Relaxed structures from a DFT study of interstitial Ga near the interface of amorphous SiO2 on amorphous InGaZnO4 (model 2)

They can include metastable forms and reference structures, such as a clean host or a free molecule. Learned potentials proposed many of the starting structures, and made any amorphous part.

A periodic cell (Ga21In20O150Si35Zn20, charge +2, net moment 1 μB), relaxed in HSE06:
246
Lattice="11 0 0 0 11 0 0 0 26.7144" pbc="T T T"
In 0.127 9.097 0.039
In 8.89 6.26 0.133
O 3.503 9.077 0.102
Zn 8.974 1.065 0.169
O 6.942 1.368 0.195
O 6.873 3.99 0.366
Zn 10.623 3.463 0.583
O 6.744 6.87 0.603
O 6.842 9.465 1.015
O 9.774 10.493 0.987
Ga 2.58 10.573 1.115
Zn 2.731 7.578 1.213
O 9.869 7.762 1.264
Zn 6.109 0.29 1.569
O 4.125 6.285 1.634
O 9.373 2.377 1.659
Zn 2.244 2.627 1.7
O 1.482 9.199 1.802
O 4.244 0.004 1.852
O 0.863 4.113 1.999
O 9.021 5.324 2.008
O 1.616 0.891 2.123
In 8.601 9.235 2.293
Zn 10.536 0.791 2.422
Zn 10.849 6.431 2.384
In 7.856 3.468 2.537
In 5.784 6.759 2.664
O 3.521 3.385 2.848
O 1.633 6.849 2.869
O 6.555 1.952 3.221
In 2.965 5.296 3.203
O 7.551 7.663 3.41
Ga 4.509 10.263 3.54
O 8.919 10.856 3.519
O 6.773 5.098 3.608
Ga 1.649 8.602 3.635
O 3.539 8.739 3.718
O 6.345 10.268 3.683
Ga 8.547 5.944 3.813
In 0.104 3.665 3.877
Zn 4.748 2.412 3.963
O 0.127 1.675 4.173
Zn 1.885 0.86 4.291
O 9.128 4.063 4.32
O 10.166 6.667 4.31
O 4.481 6.315 4.396
O 3.844 0.657 4.534
Ga 7.333 0.722 4.467
O 0.925 10.031 4.595
O 1.576 4.7 5.044
Zn 10.067 0.126 5.141
Zn 6.923 8.717 5.119
Ga 5.741 5.163 5.321
O 4.528 3.709 5.477
O 1.785 7.795 5.509
Ga 3.716 7.758 5.468
O 8.636 1.421 5.619
O 5.064 9.059 5.907
O 8.368 9.6 6.049
Ga 2.768 3.675 6.129
In 0.247 6.383 6.145
O 6.652 6.765 6.072
O 6.204 0.994 6.195
O 2.293 1.886 6.213
In 9.039 3.313 6.413
O 7.023 4.246 6.385
In 4.347 0.089 6.535
Ga 1.1 9.532 6.454
O 0.009 0.032 6.887
O 9.517 5.377 6.939
O 3.986 6.721 7.009
O 2.727 9.887 7.227
Zn 7.922 0.444 7.298
Zn 6.208 2.707 7.305
Ga 7.739 5.843 7.283
Ga 0.871 1.56 7.397
O 10.887 3.109 7.408
O 10.883 8.362 7.41
Zn 5.583 7.781 7.477
Ga 9.056 8.872 7.568
O 2.837 4.177 7.877
O 8.072 2.319 8.119
O 1.059 6.117 8.169
O 8.209 7.424 8.3
Ga 2.975 6.027 8.361
O 4.42 0.66 8.567
O 8.384 10.157 8.747
Zn 0.142 4.477 8.798
Zn 3.342 2.559 8.864
O 1.663 1.503 9.05
O 5.41 3.101 9.001
O 7.194 5.284 9.016
O 5.431 8.813 9.009
Ga 0.652 7.861 9.223
In 3.539 9.743 9.169
O 2.564 7.772 9.509
Ga 8.612 2.723 9.821
O 4.194 5.819 9.781
Ga 8.7 6.211 9.795
Ga 5.667 4.697 9.898
O 0.496 9.614 10.02
Zn 9.801 10.587 10.04
O 9.972 1.527 10.139
O 9.483 4.417 10.13
O 10.296 7.126 10.193
In 6.977 8.971 10.34
In 5.277 1.391 10.419
Ga 0.7 1.986 10.515
O 3.687 2.672 10.832
O 1.028 3.831 10.777
O 3.462 10.595 11.041
O 7.357 2.171 11.088
Ga 3.702 7.098 11.134
O 7.856 7.146 11.157
O 6.07 10.677 11.287
O 8.681 9.754 11.51
Ga 2.72 3.93 11.65
O 5.942 4.778 11.717
In 1.55 10.124 11.737
O 5.302 7.912 11.845
Zn 10.542 4.668 11.929
O 0.921 1.125 12.098
O 3.002 5.688 12.214
In 9.63 7.968 12.237
O 2.698 8.275 12.25
In 7.588 0.413 12.458
Zn 6.923 3.414 12.664
O 10.767 6.331 12.782
In 6.679 6.437 12.77
In 4.36 9.671 12.753
Zn 1.45 7.06 13.155
O 0.288 9.077 13.271
O 2.551 3.449 13.412
O 6.182 1.863 13.479
O 8.074 4.74 13.549
O 10.326 3.466 13.605
O 8.151 7.597 13.816
O 2.42 10.485 13.782
O 8.95 0.694 13.861
In 0.939 2.116 13.898
O 5.597 10.507 14.147
In 3.451 5.081 14.259
O 5.257 6.23 14.388
Si 1.112 9.859 14.469
Si 9.165 4.095 14.588
Si 5.61 1.012 14.745
O 0.147 0.073 14.987
O 2.155 6.51 15.031
O 4.154 1.555 15.209
Si 9.505 10.973 15.157
Si 8.149 8.105 15.353
O 8.978 9.475 15.353
O 8.311 3.024 15.453
O 4.006 8.234 15.602
O 1.649 2.477 15.726
O 9.855 5.016 15.749
Si 5.283 7.242 15.691
O 1.415 8.909 15.73
O 6.578 8.162 15.769
O 6.587 1.161 16.041
Si 2.499 7.761 16.02
Si 3.171 2.419 16.133
O 3.88 3.992 16.153
O 9.166 0.774 16.508
Si 7.972 1.855 16.509
O 8.81 7.205 16.497
O 5.091 6.226 16.936
Si 9.39 5.829 17.074
Si 4.658 4.753 17.42
O 2.513 7.459 17.589
O 3.184 1.945 17.662
O 5.928 3.912 17.862
O 8.265 5.047 17.932
O 7.948 2.413 18.027
O 10.551 6.189 18.139
O 0.755 0.783 18.375
Si 7.399 3.836 18.53
O 3.661 4.832 18.66
Si 2.028 1.762 18.765
Si 2.559 7.9 19.141
O 1.413 3.177 19.242
O 9.855 9.771 19.217
O 2.953 9.448 19.343
Si 10.85 0.045 19.509
Si 10.853 6.544 19.692
O 1.13 7.516 19.762
O 2.883 1.056 19.953
O 3.643 7.06 19.978
Si 3.787 5.473 20.145
O 7.346 3.916 20.151
O 9.915 1.131 20.292
O 9.697 7.426 20.436
Si 2.539 10.562 20.447
O 0.111 5.137 20.479
Si 1.257 3.994 20.625
Si 9.294 8.989 20.56
O 0.943 10.488 20.58
O 5.228 5.283 20.791
O 7.706 9.025 20.948
O 2.636 4.758 21.015
Si 6.44 4.436 21.382
Si 9.37 0.598 21.723
O 7.748 0.534 21.834
O 0.981 2.874 21.764
O 9.803 9.99 21.797
O 3.195 10.341 21.879
O 5.812 3.208 22.218
Si 7.256 10.008 22.181
O 5.677 9.819 22.321
O 7.241 5.404 22.401
O 9.989 1.539 22.876
Si 4.373 10.527 22.93
Si 0.423 2.25 23.125
O 4.769 1.047 23.268
O 9.595 5.018 23.443
O 8.749 7.412 23.411
Si 5.207 2.551 23.535
Si 8.248 5.889 23.534
O 7.879 9.776 23.69
O 1.301 1.175 23.987
O 3.867 3.302 24.119
O 0.434 3.457 24.195
O 0.992 5.988 24.246
O 3.865 9.858 24.3
Si 8.898 8.721 24.355
Si 10.819 4.895 24.465
O 6.343 2.692 24.713
O 3.305 7.292 24.822
O 10.351 9.116 24.838
O 7.646 5.712 25.062
Si 2.1 6.349 25.372
Si 3.999 8.669 25.352
O 5.603 8.354 25.477
Si 1.11 1.238 25.605
Si 3.354 3.429 25.642
O 8.189 8.273 25.809
O 2.775 4.92 25.893
O 10.294 4.947 26.022
O 10.679 1.777 26.128
Ga 6.066 5.476 26.101
O 2.205 2.381 26.195
Si 6.204 2.691 26.33
O 1.516 10.815 26.26
O 4.594 2.914 26.598
O 1.355 7.142 26.563
Si 6.759 8.373 26.564

A periodic cell (Ga21In20O150Si35Zn20, charge +1), relaxed in HSE06:
246
Lattice="11 0 0 0 11 0 0 0 26.7144" pbc="T T T"
O 6.949 1.454 0.135
In 8.443 5.83 0.129
In 10.996 9.045 0.083
O 3.527 9.086 0.138
Zn 9.011 1.132 0.211
O 7.24 3.986 0.474
Zn 10.678 3.499 0.635
O 6.716 6.905 0.688
O 6.8 9.5 0.865
Zn 5.888 0.195 1.038
O 9.733 10.525 0.988
Ga 2.521 10.556 1.131
Zn 2.67 7.587 1.248
O 9.703 7.778 1.244
O 9.46 2.381 1.737
O 3.986 6.275 1.684
O 4.211 0.041 1.816
Zn 2.304 2.583 1.76
O 1.434 9.184 1.804
O 0.953 4.074 2.027
O 9.069 5.317 2.088
O 1.605 0.869 2.165
In 8.493 9.23 2.261
Zn 10.71 6.567 2.362
Zn 10.529 0.755 2.459
In 7.883 3.44 2.582
In 5.739 6.664 2.589
O 3.53 3.377 2.932
O 1.505 6.852 2.921
In 2.867 5.286 3.204
O 6.584 2.013 3.343
O 7.474 7.646 3.42
Ga 4.544 10.278 3.496
O 8.92 10.813 3.525
O 6.755 5.081 3.628
Ga 1.629 8.603 3.651
O 3.522 8.771 3.705
O 6.352 10.207 3.735
Ga 8.495 5.972 3.835
In 0.081 3.645 3.857
Zn 4.788 2.417 4.013
O 0.13 1.664 4.223
Zn 1.89 0.85 4.311
Ga 7.34 0.684 4.425
O 9.138 4.071 4.378
O 4.448 6.289 4.401
O 10.077 6.726 4.393
O 3.849 0.643 4.516
O 0.908 10.026 4.616
O 1.551 4.681 5.065
Zn 6.89 8.697 5.106
Zn 10.061 0.099 5.155
Ga 5.727 5.162 5.327
Ga 3.715 7.736 5.455
O 1.787 7.799 5.529
O 8.612 1.362 5.628
O 4.547 3.687 5.561
O 5.033 9.03 5.943
Ga 2.763 3.657 6.136
In 0.237 6.384 6.121
O 6.647 6.739 6.105
O 8.323 9.579 6.082
O 6.172 0.977 6.228
O 2.316 1.855 6.245
In 9.009 3.258 6.395
O 7.034 4.236 6.395
In 4.321 0.075 6.527
Ga 1.091 9.516 6.469
O 10.996 0.006 6.915
O 3.965 6.699 7.02
O 9.541 5.332 7.062
Zn 7.862 0.403 7.286
Zn 6.163 2.7 7.28
Ga 7.732 5.808 7.309
O 2.703 9.896 7.255
Ga 0.873 1.531 7.406
O 10.86 3.054 7.372
O 10.868 8.35 7.426
Zn 5.561 7.759 7.483
Ga 9.043 8.851 7.573
O 2.814 4.152 7.887
O 8.047 2.289 8.123
O 1.049 6.118 8.155
O 8.204 7.405 8.323
Ga 2.957 5.991 8.362
O 4.409 0.637 8.582
Zn 10.939 4.548 8.618
O 8.368 10.132 8.771
Zn 3.324 2.547 8.881
O 5.4 3.088 9.002
O 7.176 5.274 9.049
O 5.424 8.771 9.035
O 1.645 1.497 9.073
Ga 0.647 7.839 9.224
In 3.543 9.72 9.171
O 2.556 7.755 9.527
Ga 8.601 2.71 9.809
O 4.163 5.786 9.801
Ga 8.687 6.204 9.81
Ga 5.645 4.674 9.912
O 0.489 9.59 10.034
Zn 9.815 10.586 10.024
O 9.483 4.406 10.117
O 9.959 1.522 10.164
O 10.299 7.099 10.213
In 7.012 8.981 10.303
In 5.279 1.37 10.405
Ga 0.685 2.004 10.532
O 3.704 2.66 10.851
O 1.042 3.804 10.884
O 3.469 10.576 11.047
O 7.353 2.169 11.092
Ga 3.685 7.084 11.137
O 7.856 7.155 11.168
O 6.085 10.661 11.284
O 8.704 9.753 11.516
Ga 2.738 3.907 11.686
O 5.931 4.77 11.734
In 1.554 10.118 11.735
Zn 10.575 4.683 11.913
O 5.283 7.884 11.865
O 0.918 1.108 12.106
O 2.995 5.68 12.242
In 9.638 7.966 12.237
O 2.688 8.265 12.261
In 7.612 0.415 12.434
Zn 6.92 3.407 12.667
In 4.372 9.654 12.743
O 10.761 6.329 12.815
In 6.676 6.439 12.765
Zn 1.446 7.059 13.174
O 0.297 9.069 13.289
O 6.197 1.843 13.482
O 2.614 3.427 13.458
O 10.342 3.459 13.609
O 8.08 4.731 13.551
O 8.153 7.589 13.824
O 2.437 10.482 13.784
O 8.951 0.682 13.864
In 0.963 2.119 13.89
O 5.591 10.485 14.155
In 3.47 5.1 14.267
O 5.281 6.233 14.409
Si 1.131 9.86 14.471
Si 9.179 4.087 14.579
Si 5.62 0.99 14.741
O 0.163 0.071 14.986
O 2.176 6.519 15.069
O 4.174 1.544 15.224
Si 9.525 10.961 15.15
O 8.321 3.015 15.445
Si 8.169 8.097 15.358
O 9.004 9.462 15.358
O 4.034 8.245 15.614
O 1.657 2.453 15.736
O 9.873 5 15.748
Si 5.305 7.247 15.705
O 1.44 8.924 15.744
O 6.606 8.158 15.802
O 6.606 1.133 16.034
Si 2.527 7.781 16.039
Si 3.184 2.418 16.126
O 3.89 3.994 16.149
O 9.189 0.762 16.503
Si 7.989 1.835 16.487
O 8.843 7.198 16.499
O 5.1 6.23 16.949
Si 9.417 5.818 17.07
Si 4.669 4.751 17.412
O 2.555 7.52 17.618
O 3.209 1.968 17.666
O 5.942 3.908 17.843
O 8.288 5.035 17.923
O 7.961 2.393 18.004
O 10.579 6.175 18.14
O 0.8 0.787 18.397
Si 7.418 3.816 18.498
O 3.669 4.832 18.652
Si 2.066 1.776 18.778
Si 2.591 7.924 19.178
O 9.922 9.779 19.228
O 1.436 3.18 19.268
O 3.007 9.458 19.442
Si 10.899 0.061 19.54
Si 10.881 6.547 19.689
O 1.151 7.531 19.769
O 2.936 1.081 19.959
O 3.665 7.054 19.998
O 7.369 3.861 20.115
Si 3.811 5.466 20.136
O 9.954 1.139 20.317
O 9.716 7.429 20.416
O 0.149 5.15 20.489
Si 2.588 10.608 20.508
Si 9.33 8.996 20.558
O 0.991 10.53 20.626
Si 1.285 3.998 20.651
O 5.267 5.271 20.745
O 7.735 9.052 20.909
O 2.675 4.754 21.027
Si 6.502 4.453 21.333
Si 9.419 0.597 21.751
O 1.01 2.891 21.797
O 9.838 9.986 21.801
O 7.796 0.543 21.85
O 3.23 10.469 21.959
O 7.361 5.503 22.216
Si 7.279 10.014 22.159
O 5.884 3.29 22.262
O 5.691 9.84 22.271
O 10.052 1.523 22.908
Si 4.454 10.592 22.971
Si 0.472 2.264 23.172
O 4.966 1.077 23.321
O 8.907 7.425 23.331
O 9.635 4.959 23.383
Si 8.352 5.918 23.416
Si 5.314 2.608 23.592
O 7.866 9.724 23.655
O 1.378 1.217 24.03
O 3.922 3.266 24.162
O 0.47 3.472 24.236
O 0.914 6.012 24.291
Ga 5.547 5.891 24.425
Si 8.902 8.695 24.352
O 3.966 9.932 24.355
Si 10.779 4.879 24.504
O 6.45 2.865 24.737
O 7.552 5.734 24.823
O 3.163 7.409 24.784
O 10.318 9.186 24.859
Si 2.037 6.391 25.389
O 5.545 8.226 25.448
Si 3.97 8.7 25.373
Si 1.196 1.277 25.656
Si 3.445 3.505 25.691
O 8.131 8.189 25.72
O 2.788 4.979 25.841
O 10.177 4.906 26.025
O 10.775 1.832 26.187
O 2.356 2.386 26.251
O 1.542 10.827 26.268
Si 6.361 2.912 26.366
Si 6.745 8.275 26.532
O 4.755 3.204 26.637
O 1.309 7.146 26.604

A periodic cell (Ga41In40O300Si70Zn40, charge +3), relaxed in HSE06:
491
Lattice="11 11 0 -11 11 0 0 0 26.7144" pbc="T T T"
In -2.644 5.67 0.035
In 0.051 19.995 0.037
O -7.459 9.058 0.13
In -0.025 9.062 0.078
Zn -1.955 12.115 0.101
O 6.981 12.39 0.135
In -2.35 17.109 0.135
O 3.511 8.953 0.167
Zn 8.995 12.095 0.227
O -3.744 3.877 0.526
Zn -0.319 3.473 0.61
Zn -0.328 14.507 0.606
O -4.409 14.908 0.737
O -4.232 6.882 0.755
O 6.688 6.888 0.816
O 6.746 9.437 0.946
O -4.116 9.459 0.897
Zn -5.098 11.073 0.879
Zn 5.857 11.143 0.94
O 9.764 10.476 0.984
O -1.269 10.569 0.975
Ga -8.446 10.504 1.082
Ga 2.516 10.539 1.134
Zn 2.629 7.512 1.204
Ga -6.158 15.415 1.223
Zn 2.709 18.553 1.227
O -1.238 18.708 1.243
O -1.166 7.893 1.409
O -1.644 13.396 1.606
Zn 2.295 2.538 1.683
O 4.17 6.038 1.65
Zn 2.261 13.62 1.721
O 4.025 17.264 1.715
O -1.478 2.375 1.782
O 1.443 9.175 1.819
O 4.21 11.027 1.779
O -6.745 11.059 1.754
O 1.445 20.174 1.799
O 1.047 4.009 2.032
O -1.886 5.317 2.032
O -9.328 11.845 2.143
O 0.881 15.116 2.051
O -2.008 16.285 2.056
In 8.529 9.238 2.239
O 1.602 11.882 2.15
Zn -0.204 6.554 2.338
In -2.461 9.256 2.306
Zn -0.201 17.458 2.346
Zn -0.483 11.81 2.405
Zn -0.449 0.705 2.46
O -7.151 14.477 2.474
In -3.116 3.428 2.584
In -5.222 6.689 2.6
In -3.084 14.437 2.639
In 5.813 6.909 2.736
O 1.672 6.809 2.842
O 1.571 17.85 2.914
O 3.445 14.357 2.981
In 2.928 16.303 3.243
In 2.891 5.229 3.443
O -4.402 13.038 3.377
O 6.579 13.028 3.371
O -3.481 7.659 3.466
O 7.601 7.704 3.499
Ga -6.43 10.311 3.452
Ga 4.565 10.329 3.475
O 8.922 10.819 3.516
O -2.07 10.875 3.537
O -4.218 5.095 3.625
Ga 1.672 8.613 3.628
O -4.278 16.14 3.621
Ga 1.653 19.594 3.639
O -7.463 8.821 3.726
O 3.58 8.788 3.67
In 0.009 3.58 3.773
Ga -2.461 5.989 3.768
O -4.64 10.224 3.774
O 6.358 10.209 3.778
Ga -2.467 16.962 3.831
In 0.11 14.701 3.924
Zn -6.185 13.385 4.005
Zn 4.782 13.446 4.009
O 0.155 1.621 4.209
O 0.122 12.701 4.183
O -0.836 6.668 4.344
Zn -9.114 11.785 4.321
Zn 1.894 11.88 4.263
O -0.828 17.614 4.343
O -1.874 4.067 4.364
O 4.473 6.419 4.352
Ga -3.644 11.694 4.448
Ga 7.341 11.704 4.44
O -1.885 15.055 4.381
O 4.481 17.323 4.421
O -7.14 11.691 4.468
O 3.854 11.665 4.511
O 0.951 10.042 4.607
O 0.906 21.004 4.609
O 1.532 4.592 4.996
Zn -4.11 8.698 5.132
Zn -0.913 11.168 5.137
O 1.567 15.71 5.115
Zn 6.925 8.762 5.171
Zn 10.042 11.056 5.168
O -6.712 14.877 5.172
Ga -5.301 16.2 5.311
Ga 5.762 16.178 5.327
Ga -7.275 7.76 5.476
O 1.797 7.782 5.465
Ga 3.715 7.82 5.486
O 1.794 18.795 5.536
O 8.633 12.37 5.63
O 4.556 14.719 5.555
O -2.387 12.397 5.662
O -5.958 9.046 5.978
O 5.052 9.063 5.978
In 0.201 6.421 6.144
O -4.352 6.748 6.134
O 6.632 6.76 6.09
O -2.679 9.597 6.098
O 8.393 9.598 6.101
Ga 2.69 3.614 6.155
O -4.847 12.021 6.238
O 6.191 11.982 6.246
O 2.32 12.875 6.24
Ga 2.786 14.674 6.16
In 0.239 17.358 6.168
O -8.655 12.806 6.267
In -1.968 3.265 6.397
O -3.949 4.237 6.399
In -1.988 14.293 6.443
O -4.114 15.22 6.41
Ga 1.088 9.551 6.454
In -6.679 11.079 6.529
In 4.321 11.108 6.529
Ga 1.1 20.489 6.468
O 0.002 11.039 6.896
O 0.005 21.985 6.913
O 3.978 6.687 6.979
O -1.538 16.346 6.967
O 3.962 17.713 7.034
O -1.453 5.329 7.06
O 2.719 9.863 7.225
O -0.081 3.067 7.334
Ga -3.262 5.808 7.322
O -8.294 9.901 7.254
Zn -3.107 11.398 7.294
Zn 7.892 11.415 7.309
Zn 6.195 13.706 7.299
Ga -3.311 16.813 7.304
Ga 0.872 1.5 7.424
O -0.12 8.357 7.403
Ga 0.877 12.561 7.405
Zn -4.77 13.649 7.404
O -0.118 14.1 7.416
O -0.123 19.329 7.437
Zn -5.435 7.757 7.511
Zn 5.562 7.761 7.501
Ga -1.959 8.859 7.587
Ga -1.942 19.847 7.612
O 2.911 4.148 7.861
O 2.812 15.159 7.917
O 1.066 6.09 8.118
O 8.078 13.299 8.128
O -2.919 13.303 8.151
O 1.043 17.098 8.193
O -2.77 7.399 8.328
O -2.817 18.402 8.323
Ga 2.975 6.002 8.35
Ga 2.964 17.013 8.381
Zn -0.057 4.536 8.638
O -6.583 11.635 8.594
O 4.399 11.641 8.584
O -2.625 10.138 8.782
O 8.371 10.131 8.789
Zn 0.153 15.449 8.819
Zn -7.663 13.533 8.899
Zn 3.34 13.539 8.883
O 5.41 8.765 9.05
O 5.41 14.086 9.012
O -3.819 16.252 9.043
O -3.818 5.278 9.056
O -5.571 8.769 9.06
O -9.35 12.501 9.08
O 1.655 12.486 9.065
O -5.594 14.064 9.068
Ga 0.656 7.843 9.226
In -7.452 9.721 9.179
In 3.534 9.726 9.17
Ga 0.65 18.845 9.246
O 2.556 7.742 9.494
O 2.557 18.759 9.528
Ga -2.397 2.701 9.831
O 4.181 5.795 9.79
Ga -2.301 6.201 9.821
O 4.179 16.797 9.808
Ga -2.307 17.191 9.806
Ga -2.386 13.711 9.855
Ga -5.345 15.673 9.934
Ga 5.655 15.676 9.921
O 0.496 9.594 10.024
O 0.493 20.599 10.046
O -1.513 4.399 10.118
Zn -1.194 10.575 10.052
Zn 9.803 10.58 10.069
O -1.027 1.519 10.154
O -0.682 7.087 10.204
O -1.027 12.513 10.168
O -1.515 15.405 10.151
O -0.717 18.118 10.208
In 6.993 8.959 10.335
In -4.007 8.962 10.361
In 5.278 12.373 10.422
Ga 0.693 2.004 10.545
In -5.76 12.341 10.469
Ga 0.704 12.97 10.535
O 1.031 14.815 10.795
O 1.039 3.813 10.871
O -7.329 13.644 10.871
O 3.689 13.657 10.85
O 3.455 10.572 11.047
Ga 3.701 7.071 11.146
O -7.514 10.582 11.059
O -3.636 13.159 11.121
O 7.351 13.155 11.101
O -3.13 7.138 11.186
O -3.149 18.13 11.169
Ga 3.708 18.083 11.156
O -4.913 10.653 11.327
O 6.067 10.656 11.288
O -2.298 9.741 11.535
O 8.681 9.739 11.536
Ga 2.724 3.908 11.705
In -9.436 10.124 11.747
In 1.547 10.101 11.748
Ga 2.726 14.919 11.668
O -5.069 15.764 11.75
O 5.934 15.763 11.739
Zn -0.426 4.672 11.93
O -5.694 7.888 11.879
O 5.291 7.885 11.872
Zn -0.454 15.662 11.942
O 0.922 1.111 12.117
O 0.926 12.103 12.115
O 2.685 8.253 12.243
O 2.999 16.677 12.239
In -1.367 18.956 12.246
O 3.013 5.673 12.252
In -1.363 7.956 12.266
O 2.704 19.267 12.263
In -3.386 11.412 12.47
In 7.572 11.391 12.475
Zn -4.079 14.4 12.69
Zn 6.922 14.398 12.678
O -0.228 6.324 12.812
In -4.317 6.419 12.792
In -6.63 9.647 12.782
In 4.361 9.649 12.752
O -0.225 17.324 12.796
In -4.319 17.427 12.786
Zn 1.459 7.045 13.187
Zn 1.451 18.064 13.181
O 0.299 9.06 13.297
O 0.303 20.06 13.285
O 2.551 14.436 13.429
O 2.588 3.432 13.47
O -2.92 4.732 13.545
O -4.812 12.838 13.499
O 6.165 12.85 13.485
O -0.663 3.462 13.616
O -0.668 14.46 13.615
O -2.921 15.731 13.562
O -2.846 7.583 13.838
O -8.565 10.473 13.792
O 2.436 10.461 13.789
O -2.844 18.582 13.828
In 0.948 2.114 13.913
O -2.024 11.692 13.872
O 8.955 11.691 13.853
In 0.938 13.105 13.909
O 5.601 10.491 14.144
O -5.408 10.485 14.186
In 3.467 5.082 14.298
In 3.443 16.074 14.282
O -5.741 6.213 14.408
O 5.276 6.22 14.417
Si 1.13 9.846 14.488
Si 1.125 20.852 14.477
Si -1.83 4.088 14.588
Si -1.828 15.089 14.6
Si -5.384 11.993 14.77
Si 5.603 11.993 14.752
O -10.843 11.068 14.98
O 0.162 11.058 15.002
O 2.176 6.515 15.078
Si 9.516 10.968 15.146
O 2.158 17.511 15.063
Si -1.48 10.964 15.17
O -6.834 12.549 15.236
O 4.151 12.526 15.236
O 8.985 9.473 15.341
O -2.696 3.011 15.434
Si -2.843 8.095 15.374
O -2.028 9.473 15.361
Si -2.832 19.097 15.362
O -2.683 14.012 15.456
O -6.984 8.228 15.616
O 4.033 8.235 15.62
Si -5.715 7.226 15.711
Si 5.303 7.234 15.717
O 1.644 13.45 15.739
O 1.426 19.913 15.746
O 1.649 2.451 15.751
O -1.147 5.004 15.756
O -4.412 8.134 15.8
O 6.604 8.145 15.801
O 1.438 8.911 15.757
O -1.133 16.005 15.762
O 6.596 12.134 16.034
Si 2.509 18.765 16.047
Si 2.529 7.772 16.059
O -4.397 12.145 16.058
O 3.874 3.985 16.185
Si -7.827 13.407 16.154
Si 3.164 13.397 16.152
O 3.866 14.973 16.159
O -2.156 7.208 16.512
O -1.815 11.769 16.519
O 9.181 11.769 16.496
Si -3.013 12.846 16.518
Si 7.979 12.84 16.492
O -2.14 18.213 16.499
O -5.926 6.21 16.951
O 5.096 6.217 16.958
Si -1.606 5.815 17.085
Si -1.594 16.826 17.085
Si 4.664 4.744 17.445
Si 4.645 15.733 17.428
O 2.563 7.514 17.636
O 2.523 18.494 17.62
O -7.81 12.925 17.681
O 3.175 12.936 17.685
O 5.918 14.886 17.842
O -2.754 5.039 17.913
O -5.067 14.893 17.867
O -2.747 16.054 17.911
O -3.03 13.415 18.029
O 7.955 13.4 18.003
O -0.444 6.155 18.155
O -0.447 17.173 18.169
O 0.76 0.776 18.419
O 0.765 11.773 18.435
Si -3.608 3.814 18.51
Si -3.59 14.835 18.527
O 3.677 4.835 18.691
O 3.638 15.817 18.658
Si -8.962 12.753 18.791
Si 2.037 12.758 18.809
Si 2.576 7.917 19.201
Si 2.566 18.901 19.183
O 1.435 3.179 19.252
O -1.106 9.763 19.264
O 1.411 14.17 19.279
O -1.127 20.766 19.256
O -8.035 9.442 19.425
O 2.989 9.451 19.466
Si -0.129 11.042 19.582
Si 10.857 11.045 19.561
Si -0.137 6.535 19.703
Si -0.148 17.539 19.723
O 1.127 7.527 19.766
O 1.131 18.511 19.787
O 3.638 7.049 20.035
O -8.102 12.059 19.98
O 2.909 12.068 19.991
O 3.65 18.04 19.994
O -3.655 3.852 20.118
O -3.63 14.916 20.141
Si 3.788 16.45 20.148
Si 3.811 5.465 20.181
O -1.094 1.125 20.33
O -1.302 7.407 20.433
O -1.075 12.11 20.375
O 0.149 5.139 20.495
Si -8.449 10.577 20.508
Si 2.568 10.593 20.543
O 0.113 16.134 20.506
O -1.304 18.425 20.457
Si 1.28 3.986 20.641
Si -1.688 8.97 20.593
O -10.045 10.508 20.639
Si -1.708 19.986 20.595
O 0.972 10.51 20.659
Si 1.257 14.991 20.662
O 5.238 16.231 20.744
O 5.266 5.297 20.802
O 2.67 4.726 21.048
O -3.279 9.031 20.952
O 7.7 9.029 20.966
O 2.641 15.752 21.034
Si -4.543 15.402 21.381
Si 6.479 15.434 21.354
O 0.983 2.855 21.762
O -1.167 9.943 21.844
O 9.801 9.989 21.83
Si -1.584 11.555 21.815
Si 9.359 11.594 21.764
O 0.985 13.876 21.804
O -7.79 10.41 21.948
O 7.743 11.52 21.887
O 3.202 10.446 21.997
O -3.202 11.501 21.956
O -5.249 14.123 22.092
O -3.666 5.468 22.224
Si -3.723 9.963 22.227
Si 7.242 9.99 22.217
O 5.878 14.232 22.249
O -5.315 9.834 22.319
O 5.657 9.836 22.345
O -3.748 16.249 22.477
O -1.022 1.558 22.904
Si -6.593 10.526 22.988
Si 4.411 10.587 23.027
O -0.933 12.481 22.965
Si 0.422 2.25 23.131
Si 0.478 13.254 23.188
O -1.442 4.849 23.404
O -2.103 7.308 23.394
O -6.158 12.027 23.406
O 4.879 12.084 23.382
O -2.37 18.317 23.442
Si -2.754 5.818 23.498
Si -5.814 13.577 23.466
O -1.36 15.995 23.454
Si 5.317 13.609 23.602
O -3.134 9.628 23.712
O 7.849 9.719 23.715
Si -2.777 16.759 23.655
O -9.719 12.142 23.974
O 1.417 12.217 24.032
O -7.219 14.287 23.967
O 0.528 3.463 24.204
O 0.831 6.018 24.228
O 3.974 14.347 24.19
O -7.099 9.844 24.348
O 0.472 14.459 24.253
O 1.009 16.98 24.27
Si -2.079 8.591 24.376
O 3.925 9.911 24.413
Si -2.194 19.609 24.391
Si -0.261 4.837 24.469
Si -0.171 15.895 24.512
O -4.704 13.915 24.637
O 3.136 7.365 24.744
O 6.473 13.778 24.742
O -0.661 9.138 24.849
O 3.3 18.295 24.83
O -3.487 5.597 24.891
O -0.733 20.018 24.856
O -3.336 16.497 25.139
Si 1.958 6.406 25.305
Si 3.193 3.479 25.435
Si -6.951 8.626 25.376
Si 3.961 8.626 25.366
Si 2.112 17.346 25.391
O 5.525 8.204 25.478
O -5.364 8.335 25.492
Si 1.095 1.19 25.59
Si 1.244 12.267 25.652
Si 3.492 14.503 25.718
O 2.68 4.959 25.775
O -2.769 8.103 25.801
O 8.091 8.171 25.833
O 2.794 15.939 25.941
O -0.776 4.849 26.026
O -0.3 1.775 26.148
O 2.25 2.331 26.132
O -0.684 15.964 26.071
O -9.508 10.775 26.249
O -0.176 12.82 26.195
Si -4.782 13.842 26.231
O 1.568 10.805 26.265
O 2.397 13.364 26.266
Si 6.375 13.852 26.354
O -6.46 14.23 26.445
O 1.274 7.107 26.577
Si -4.186 8.216 26.553
Si 6.662 8.213 26.587
O 1.355 18.148 26.576
O -4.12 12.438 26.68
O 4.784 14.137 26.669
